compound; case; functional; remark; A_iso(P-31) at the site of maximum spin density, q = +1 [MHz]
P_Si–H complex near the Si(001)/HfO2 interface; 0.4 Å below the upper HfO2/Si(001) interface (interface 1), in the Si; hybrid DFT (HSE06); "one site in one model; the passivant doesn't stay bonded at the defect; this method missed its lab check"; 28.8